monoclinic HfSnO₄ (P2/c) by HSE06+D3 -> calculated lowest direct bandgap 5.49 eV, density 8.44 g cm⁻³, energy relative to the most stable decomposition products 35 meV per atom
orthorhombic Sc₃Ni₂Zn₃ (Cmcm), spin-orbit: if heavy by phonons alone in r2SCAN, at 300 K -> phonon contribution to the electrical resistivity at 300 K 48.64 μΩ cm, conduction-electron mean free path at 300 K calculated with r2SCAN plus any correction for spin-orbit interaction 3.2 nm